Formula & Case & Method & Remark & Result \\
\hline
bare β-Ga2O3(010) & ordered monolayer of the carboxylic acid C7H6O2 (R-COOH → RCOO* + H*, R = phenyl, H* on a surface anion) & rev-vdW-DF2 & not checked against measurements; the uncoated surface has a lower, rebuilt form; a small difference, which magnifies errors & reaction energy per added molecule (on going from 1.46 to 2.91 per nm², negative if favourable) -2.4 eV; reaction energy per added molecule (on going from 2.91 to 4.37 per nm², negative if favourable) -2.4 eV \\
clean Pt(111) & ordered monolayer of the alcohol C10H5F17O (R-OH → RO* + ½ H2, R = 1H,1H,2H,2H-perfluorodecyl) & optB88-vdW on rev-vdW-DF2 geometries & not checked against measurements; a small difference, which magnifies errors & reaction energy per added molecule (on going from 2.50 to 3.00 per nm², negative if favourable) -0.6 eV; reaction energy per added molecule (on going from 3.00 to 3.75 per nm², negative if favourable) -0.8 eV \\
clean Ta(110) & ordered monolayer of the phosphonic acid C10H6F17O3P (R-PO(OH)2 → RPO3* + H2, R = 1H,1H,2H,2H-perfluorodecyl) & r²SCAN+rVV10 on rev-vdW-DF2 geometries & not checked against measurements; a small difference, which magnifies errors & reaction energy per added molecule (on going from 2.61 to 3.26 per nm², negative if favourable) -6.7 eV; reaction energy per added molecule (on going from 3.26 to 3.72 per nm², negative if favourable) -4.3 eV \\
clean Au(111) & ordered monolayer of the amine C12H27N (R-NH2 → RNH2*, R = dodecyl) & BEEF-vdW on rev-vdW-DF2 geometries & not checked against measurements; without the herringbone reconstruction; a small difference, which magnifies errors & reaction energy per added molecule (on going from 3.92 to 4.58 per nm², negative if favourable) -1.6 eV \\
bare TiO$_2$(110) in the rutile structure & ordered monolayer of the carboxylic acid C13H10O2 (R-COOH → RCOO* + H*, R = biphenyl-4-yl, H* on a surface anion) & rev-vdW-DF2 & not checked against measurements; sensitive to the slab's thickness; a small difference, which magnifies errors; at one density or more, not every molecule is bonded to the surface; at one density or more, protons moved, so the layer isn't quite the equation's product & reaction energy per added molecule (on going from 3.49 to 5.23 per nm², negative if favourable) -1.8 eV \\
clean h-La$_2$O$_3$(0001) surface & ordered monolayer of the carboxylic acid C11H5F17O2 (R-COOH → RCOO* + H*, R = 1H,1H,2H,2H-perfluorodecyl, H* on a surface anion) & r²SCAN+rVV10 on rev-vdW-DF2 geometries & not checked against measurements; a small difference, which magnifies errors; at one density or more, includes a rearrangement of the surface & reaction energy per added molecule (on going from 2.49 to 2.99 per nm², negative if favourable) -2.6 eV; reaction energy per added molecule (on going from 2.99 to 3.74 per nm², negative if favourable) -3.5 eV \\
bare Mo(110) & ordered monolayer of the thiol C7H8S (R-SH → RS* + ½ H2, R = benzyl) & r²SCAN+rVV10 on rev-vdW-DF2 geometries & not checked against measurements; a small difference, which magnifies errors & reaction energy per added molecule (on going from 3.58 to 4.09 per nm², negative if favourable) -2.6 eV; reaction energy per added molecule (on going from 4.09 to 4.77 per nm², negative if favourable) -2.1 eV \\
Si(111), with one OH on each top Si atom & ordered monolayer of the aminosilane C22H49NSi (O-H* + R-SiMe2(NMe2) → O-SiMe2R* + HNMe2, R = octadecyl) & BEEF-vdW on rev-vdW-DF2 geometries & not checked against measurements; a small difference, which magnifies errors & reaction energy per added molecule (on going from 2.23 to 2.61 per nm², negative if favourable) -1.4 eV; reaction energy per added molecule (on going from 2.61 to 3.13 per nm², negative if favourable) 1.3 eV \\